Formula; Space group; Case; Theory; Quadrupolar coupling constant CQ for nitrogen-14 [MHz]; net spin within the atom's Voronoi cell [electrons]
wurtzite AlN; P6₃mc; S–Ti complex (S_N–Ti_Al), charge 0, spin 1, about C3v symmetry, nucleus: N with 4 Al at 1.93 to 1.94 Å and 1 Ti at 2.42 Å, 2.42 Å from the atom with the most spin; r2SCAN on HSE06 geometries; 0.53; 0.042